reaction Ir(cod)(Cp)* → Ir(Cp)* + cod* on Ir(211) precovered with 7.7 O per nm², 1.82 nm² cell, cod: 1,5-cyclooctadiene by r²SCAN+rVV10//rev-vdW-DF2 (remark: the same calculation in rev-vdW-DF2 missed its lab check on clean surfaces' barriers; any barrier to entering the layer is left out) -> energy of the activated complex relative to the reactant in the gas phase -0.71 eV
the reaction SiH3OC(CH3)(CHC(CH3)(O))* → SiH2OC(CH3)(CHC(CH3)(O))* + H* on Ni/Si-terminated NiSi(010) (axes b < a < c) by RPBE//rev-vdW-DF2 (remark: the barrier may be too low, as DFT didn't follow the whole path) -> energy of the activated complex relative to the reactant in the gas phase -0.87 eV
the reaction Ru(C6H6)(chd)* → Ru(cyclo[CCHCHCHCHCH])(chd)* + H* on Al-terminated RuAl(100) precovered with 1.9 CH3CH(CH2)CH3 per nm², 1.61 nm² cell, chd: 1,3-cyclohexadiene by RPBE//rev-vdW-DF2 (remark: the barrier may be too low, as DFT didn't follow the whole path; any barrier to entering the layer is left out) -> energy of the activated complex relative to the reactant in the gas phase 1.51 eV
reaction SiH3N(CH3)2* → N(CH3)2* + SiH3* on Si-terminated CoSi2(111) precovered with 2.7 Me-amd per nm², 1.49 nm² cell, Me-amd: N,N'-dimethylacetamidinate by r²SCAN+rVV10//rev-vdW-DF2 (remark: the same calculation in rev-vdW-DF2 missed its lab check on clean surfaces' barriers; the layer has a lower arrangement that the search missed; the layer rearranges into a higher form than its reference, and a lower one may exist; only an estimate, as no saddle converged) -> energy of the activated complex relative to the reactant in the gas phase 0.62 eV
reaction Ru(PhEt)(chd)* → Ru(cyclo[C(CHCH3)CHCHCHCHCH])(chd)* + H* on Ru(0001) precovered with 7.5 CO per nm², 1.59 nm² cell, PhEt: ethylbenzene, chd: 1,3-cyclohexadiene by RPBE//rev-vdW-DF2 (remark: the barrier may be too high, as the path starts above the reactants' lowest state; any barrier to entering the layer is left out) -> energy of the activated complex relative to the reactant in the gas phase 2.78 eV
HI* dissociation into H* and I* on N(CH$_3$)$_2$-covered Mo(110) (N(CH$_3$)$_2$ coverage 4.5 nm⁻²), A = 1.12 nm² by rev-vdW-DF2 (remark: this method missed its lab check on clean surfaces' barriers; the layer rearranges into a higher form than its reference, and a lower one may exist; any barrier to entering the layer is left out; the saddle is mainly another motion than the bond's breaking) -> energy of the activated complex relative to the reactant in the gas phase -0.17 eV
reaction HI* → H* + I* on Al-terminated γ-TiAl(110) precovered with 7.3 I per nm², A = 1.37 nm² by RPBE//rev-vdW-DF2 (remark: the layer has a lower arrangement that the search missed; the surface itself rearranges; counts from the reactant's rearranged layer; the search may have missed a lower arrangement of the layer; may include a further rebuilding of the surface) -> energy of the activated complex relative to the reactant in the gas phase 0.95 eV
reaction Rh(EtCp)(cod)* → Rh(cyclo[CH2CH2CHCHCH2CHCHCH])(EtCp)* + H* on Rh(211) precovered with 1.1 (EtCp) per nm², 1.78 nm² cell, cod: 1,5-cyclooctadiene by optB88-vdW//rev-vdW-DF2 (remark: the same calculation in rev-vdW-DF2 missed its lab check on clean surfaces' barriers) -> energy of the activated complex relative to the reactant in the gas phase -1.76 eV, TS energy shift, covered minus clean surface, gas-referenced 0.86 eV
SiH$_2$I$_2$* dissociation to SiH$_2$I* + I* on the (112) face of Si-terminated tetragonal MoSi$_2$ carrying 4.0 PF$_3$ per nm², A = 1.24 nm² by rev-vdW-DF2 (remark: this method missed its lab check on clean surfaces' barriers; the layer has a lower arrangement that the search missed; the surface itself rearranges; counts from the reactant's rearranged layer; the top may be too high, as its layer is in a higher form than the reactant's; the search may have missed a lower arrangement of the layer; any barrier to entering the layer is left out; only an estimate, as no saddle converged) -> energy of the activated complex relative to the reactant in the gas phase -0.18 eV
dissociation of adsorbed TaF$_5$ into adsorbed TaF$_4$ and F on the Cl-covered, Si-terminated TaSi$_2$(10-12) surface (7.9 Cl nm⁻²), A = 1.53 nm² by r²SCAN+rVV10//rev-vdW-DF2 (remark: the same calculation in rev-vdW-DF2 missed its lab check on clean surfaces' barriers; the surface itself rearranges; counts from the reactant's rearranged layer; the top may be too high, as its layer is in a higher form than the reactant's; may include a further rebuilding of the surface) -> energy of the activated complex relative to the reactant in the gas phase 1.21 eV
cleavage of MoO$_2$Br$_2$* into MoO$_2$Br* + Br* on a Mo$_3$Si(110) slab terminated by Si and pre-covered by 7.4 CH$_3$ per nm², A = 1.35 nm² by r²SCAN+rVV10//rev-vdW-DF2 (remark: the same calculation in rev-vdW-DF2 missed its lab check on clean surfaces' barriers; the layer has a lower arrangement that the search missed; the surface itself rearranges; the layer rearranges into a higher form than its reference, and a lower one may exist) -> energy of the activated complex relative to the reactant in the gas phase 0.00 eV, TS energy shift, covered minus clean surface, gas-referenced 3.05 eV
reaction Cu(hfac)(vtms)* → Cu(CF3C(O)CC(CF3)O)(vtms)* + H* on Al-terminated θ-CuAl2(001) precovered with 5.5 C2H5 per nm², 1.83 nm² cell, hfac: hexafluoroacetylacetonate, vtms: vinyltrimethylsilane, SiC5H12 by RPBE//rev-vdW-DF2 (remark: the surface itself rearranges; the layer rearranges into a higher form than its reference, and a lower one may exist; any barrier to entering the layer is left out) -> energy of the activated complex relative to the reactant in the gas phase 6.61 eV
the reaction TiCl4* → TiCl3* + Cl* on Si-terminated C54-TiSi2(111) precovered with 8.8 CH3 per nm², 1.36 nm² cell by rev-vdW-DF2 (remark: this method missed its lab check on clean surfaces' barriers; the surface itself rearranges; may include a further rebuilding of the surface) -> energy of the activated complex relative to the reactant in the gas phase 1.13 eV
SiHCl$_3$* dissociating to SiCl$_3$* and H* on δ-Ni$_2$Si(100) (b < a < c), Ni-terminated and precovered with 22.9 Ni/nm², A = 1.05 nm² by optB88-vdW//rev-vdW-DF2 (remark: the same calculation in rev-vdW-DF2 missed its lab check on clean surfaces' barriers; the saddle is mainly another motion than the bond's breaking) -> energy of the activated complex relative to the reactant in the gas phase -1.00 eV
dissociation of adsorbed SiH$_2$Cl$_2$ into adsorbed SiH$_2$Cl and Cl on the F-covered, Si-terminated NbSi$_2$(10-12) surface (16.3 F nm⁻²), A = 1.53 nm² by RPBE//rev-vdW-DF2 (remark: the layer has a lower arrangement that the search missed; the barrier may be far too high, as the path may not begin at the reactant's lowest pose; the surface itself rearranges; counts from the reactant's rearranged layer; the top may be too high, as its layer is in a higher form than the reactant's; may include a further rebuilding of the surface) -> energy of the activated complex relative to the reactant in the gas phase 6.35 eV